Calculated properties

gamma-GaSe, biaxial ε∥ = +2.4%, (0001) plane by rev-vdW-DF2 (remark: without LO-TO splitting) -> highest optical phonon frequency at Γ 287 cm^-1; vs measured: unstrained GaSe (γ, R3m): highest zone-centre phonon = 307.4 cm⁻¹ (single crystal, 298 K, A1 mode, Raman scattering)
Sr2ScTaO6 (P4/mmm) by MACE-MPA-0 (machine-learned potential) (remark: without LO-TO splitting) -> highest optical phonon frequency at Γ 786 cm^-1